Q: What does HSE12s give for a (110) thin film of lanthanum aluminum silicide (La<sub>2</sub>AlSi) (thickness t ≈ 10 Å (ordered-cell indices), Y substitution at the outermost La sites)?
A: The theoretical VBM–CBM gap is 0.0 eV.

Q: What does PBEsol give for a (110) thin film of zirconia (ZrO<sub>2</sub>) (t ≈ 7 Å, outermost O atoms replaced with Se)?
A: The mean nearest-neighbour distance is 2.177 Å, the z<sub>max</sub> − z<sub>min</sub> of the atomic positions is 8.301 Å and the minimum distance d<sub>min</sub> from a substitution site to any atom in the rest of the slab is 2.578 Å.